DFT results

Within r²SCAN, orthorhombic Rh$_{2}$ZrSi [Cmcm, No. 63] is found to have an elastic modulus c$_{44}$ of 59.0 GPa, an elastic modulus c$_{55}$ of 109 GPa and an elastic modulus c$_{66}$ of 99.3 GPa. orthorhombic Fe$_{2}$PdPt [Cmmm, No. 65] was studied in r²SCAN, where its elastic modulus c$_{11}$ equals 349 GPa, its elastic modulus c$_{12}$ equals 154 GPa, its elastic modulus c$_{13}$ equals 88.9 GPa, its elastic modulus c$_{22}$ equals 296 GPa, its elastic modulus c$_{23}$ equals 154 GPa and its elastic modulus c$_{33}$ equals 354 GPa. monoclinic Hf$_{3}$Zr$_{2}$Pt$_{2}$ [C2/m, No. 12] was studied in r²SCAN, where its elastic modulus c$_{11}$ equals 199 GPa, its elastic modulus c$_{12}$ equals 97.0 GPa, its elastic modulus c$_{13}$ equals 111 GPa, its elastic modulus c$_{22}$ equals 180 GPa, its elastic modulus c$_{23}$ equals 109 GPa and its elastic modulus c$_{33}$ equals 206 GPa. Within r²SCAN, monoclinic Be$_{2}$Si$_{2}$AsP$_{3}$ [C2, No. 5] is found to have an elastic modulus c$_{11}$ of 194 GPa, an elastic modulus c$_{12}$ of 58.7 GPa, an elastic modulus c$_{13}$ of 37.8 GPa, an elastic modulus c$_{22}$ of 169 GPa, an elastic modulus c$_{23}$ of 58.4 GPa and an elastic modulus c$_{33}$ of 189 GPa. orthorhombic Y$_{2}$Au$_{2}$Si$_{3}$ [Cmcm, No. 63] was studied in r²SCAN, where its elastic modulus c$_{11}$ equals 171 GPa, its elastic modulus c$_{12}$ equals 66.3 GPa, its elastic modulus c$_{13}$ equals 86.7 GPa, its elastic modulus c$_{22}$ equals 207 GPa, its elastic modulus c$_{23}$ equals 77.7 GPa and its elastic modulus c$_{33}$ equals 202 GPa. triclinic C$_{19}$H$_{14}$NP [P$\bar{1}$, No. 2] was studied in r²SCAN+rVV10, where its elastic modulus c$_{24}$ equals 0.4 GPa, its elastic modulus c$_{25}$ equals 1.3 GPa, its elastic modulus c$_{26}$ equals 1.2 GPa, its elastic modulus c$_{34}$ equals 1.4 GPa, its elastic modulus c$_{35}$ equals 2.6 GPa and its elastic modulus c$_{36}$ equals 0.7 GPa. monoclinic ZrSbSe$_{4}$ [C2/m, No. 12] was studied in r²SCAN+rVV10, where its elastic modulus c$_{11}$ equals 31.7 GPa, its elastic modulus c$_{12}$ equals 9.9 GPa, its elastic modulus c$_{13}$ equals 17.2 GPa, its elastic modulus c$_{22}$ equals 96.2 GPa, its elastic modulus c$_{23}$ equals 29.0 GPa and its elastic modulus c$_{33}$ equals 102 GPa. Within r²SCAN, monoclinic Sc$_{3}$Zn$_{4}$In$_{2}$ [C2/m, No. 12] is found to have an elastic modulus c$_{11}$ of 132 GPa, an elastic modulus c$_{12}$ of 48.5 GPa, an elastic modulus c$_{13}$ of 37.2 GPa, an elastic modulus c$_{22}$ of 157 GPa, an elastic modulus c$_{23}$ of 56.2 GPa and an elastic modulus c$_{33}$ of 155 GPa.